With PBEsol+D3, we obtain for AlCu2GaTe4 in I-4, No. 82 (remark: doubtful: it includes the strain energy of another functional's geometry) an alloy formation enthalpy from the I-42d parent compounds CuAlTe2 and CuGaTe2 of 0.558 meV/atom.